{"formula": "C18H10Cl2O2Te2", "sg": "P-1", "xc": "rVV10", "formation energy from the elements [eV per atom]": -0.13}
{"formula": "Ga5As2Sb3", "sg": "I-4m2", "xc": "DFT (PBEsol)", "formation energy from the elements [eV per atom]": -0.17}
{"formula": "Cu3GeTe2", "sg": "No. 194", "xc": "rev-vdW-DF2", "formation energy from the elements [eV per atom]": 0.03}
{"formula": "sodium palladium thallium fluoride (NaPdTl2F6)", "sg": "No. 139", "xc": "SOGGA", "formation energy from the elements [eV per atom]": -1.73}
{"formula": "silver gold indium antimonide (Ag7AuIn2Sb)", "sg": "No. 8", "xc": "hybrid DFT (HSE06)", "remark": "doubtful: it includes the strain energy of another functional's geometry", "formation energy from the elements [eV per atom]": -0.05}
{"formula": "Mg4CdSe2Te3", "sg": "R3m", "xc": "SG4", "remark": "doubtful: it includes the strain energy of another functional's geometry", "formation energy from the elements [eV per atom]": -0.77}
{"formula": "mercury lithium strontium phosphide (Hg2Li2SrP2)", "sg": "No. 166", "xc": "MACE-MPA-0 (machine-learned potential)", "formation energy from the elements [eV per atom]": -0.44}
{"formula": "alpha-Zn3P2", "sg": "P42/nmc", "xc": "MACE-MPA-0 (machine-learned potential)", "formation energy from the elements [eV per atom]": -0.20, "measured": "formation enthalpy = -159 kJ/mol, or -0.3296 eV/atom (tetragonal, 298 K)"}
{"formula": "intermetallic PdZn8", "sg": "No. 139", "xc": "MACE-MPA-0 (machine-learned potential)", "formation energy from the elements [eV per atom]": -0.15}
{"formula": "intermetallic Fe5CoNi", "sg": "No. 160", "xc": "TM", "remark": "doubtful: it includes the strain energy of another functional's geometry", "formation energy from the elements [eV per atom]": 0.14}
{"formula": "sodium beryllium phosphide (NaBeP)", "sg": "No. 194", "xc": "revTPSS", "formation energy from the elements [eV per atom]": -0.48}
{"formula": "zinc iridium germanide (ZnIr2Ge)", "sg": "No. 225", "xc": "DFT (r2SCAN)", "formation energy from the elements [eV per atom]": -0.20}